Computed values

bcc Mo(110) / L12 Al3Li(111) junction, bottom → top, 12:3 surface cells, ε_max = 2.5%, close-packed rows ∥ | RPBE (remark: the same calculation in r2SCAN missed its lab check; an idealized interface) | Wad (Al₃Li on Mo) 3.10 J m⁻²
hydroxylated α-cristobalite SiO₂(101) with 4.9 single silanols per nm², reaction O-SiH(NMe2)2* + O3 → O-Si(NMe2)2(OOOH)* (oxidant's insertion; following O-H* + SiH(NMe2)3 → O-SiH(NMe2)2* + HNMe2; the grafted Si is bonded to one O of the surface), slab model with a 1.63 nm² lateral cell | rev-vdW-DF2//r2SCAN+rVV10 (remark: not checked against measurements; one determinant describes ozone poorly) | barrier height referenced to the adsorbed state 0.48 eV | energy of the transition state above the separated reactants -0.13 eV | Ea,rev 3.26 eV
dissociation of adsorbed Al(CH₃)₂BrCl into Al(CH₃)₂Cl* and Br* on Al-terminated Al₃Ti(110) | harmonic transition-state theory on optB88-vdW//rev-vdW-DF2 (remark: the same calculation in rev-vdW-DF2 missed its lab check on barriers; an adsorbate has partly split) | log10 kb (s⁻¹ per site, unit coverages) at 300 °C 9.3
amorphous In-Ga-Zn-O (In:Ga:Zn = 1:3:2), O atom (bonded to 2 Ga and 1 Zn; 3.53 Å from the defect) at interstitial H (charge -1; as a hydroxyl; nearest metals Zn at 2.4 Å, In at 2.7 Å, In at 2.8 Å, Ga at 2.8 Å and Ga at 3.0 Å) | HSE06 on r2SCAN geometries (remark: such values missed their lab check; a learned potential made the glass; it may ionize in a larger cell; metals trap two of the electrons, and in HSE06 such forms are almost never as stable as charge +1; the sign means little, as η is near 1) | NQCC C_Q for ¹⁷O 4.36 MHz